{"compound": "SnAg3Au3In5", "space_group": "#156", "method": "WC", "remark": "doubtful: it includes the strain energy of another functional's geometry", "ΔH_f [eV atom⁻¹]": -0.03}
{"compound": "Mo2IrCo5", "space_group": "#38", "method": "LDA", "remark": "doubtful: it includes the strain energy of another functional's geometry", "ΔH_f [eV atom⁻¹]": -0.16}
{"compound": "InPO", "space_group": "#12", "method": "LDA", "remark": "doubtful: it includes the strain energy of another functional's geometry", "ΔH_f [eV atom⁻¹]": -0.81}
{"compound": "Sr3Bi2", "space_group": "R-3c", "method": "r2SCAN", "ΔH_f [eV atom⁻¹]": -1.04}
{"compound": "TaW6", "space_group": "C2/m", "method": "LAK", "remark": "doubtful: it includes the strain energy of another functional's geometry", "ΔH_f [eV atom⁻¹]": -0.03}
{"compound": "TaNb2WSe8", "space_group": "#44", "method": "r2SCAN-L", "remark": "doubtful: it includes the strain energy of another functional's geometry", "ΔH_f [eV atom⁻¹]": -0.82}
{"compound": "LaAuGa6", "space_group": "#123", "method": "optB88-vdW", "remark": "doubtful: it includes the strain energy of another functional's geometry", "ΔH_f [eV atom⁻¹]": -0.42}
{"compound": "TaW2S2Se4", "space_group": "P3m1", "method": "rev-vdW-DF2", "ΔH_f [eV atom⁻¹]": -0.58}
{"compound": "KBiCl6", "space_group": "#166", "method": "RPA@r2SCAN", "ΔH_f [eV atom⁻¹]": -0.97}
{"compound": "Cd2SSe", "system": "sheet", "method": "WC", "remark": "doubtful: it includes the strain energy of another functional's geometry", "ΔH_f [eV atom⁻¹]": -0.37}
{"compound": "Ti2NbMoC3", "space_group": "#8", "method": "TM", "remark": "doubtful: it includes the strain energy of another functional's geometry", "ΔH_f [eV atom⁻¹]": -0.72}
{"compound": "Pd3Au2AgPb2", "space_group": "Amm2", "method": "r2SCAN", "ΔH_f [eV atom⁻¹]": -0.11}
{"compound": "ordered Ge1.25Si1.75C", "space_group": "#6", "method": "HSE06", "remark": "doubtful: it includes the strain energy of another functional's geometry", "ΔH_f [eV atom⁻¹]": 0.35}
{"compound": "WRe2S2Se4", "space_group": "#8", "method": "HSE06+D3(BJ)", "remark": "doubtful: it includes the strain energy of another functional's geometry", "ΔH_f [eV atom⁻¹]": -0.47}
{"compound": "MgLa2HfO6", "space_group": "#148", "method": "r2SCAN", "ΔH_f [eV atom⁻¹]": -3.71}
{"compound": "YCuF6", "space_group": "#148", "method": "PBEsol", "ΔH_f [eV atom⁻¹]": -2.70}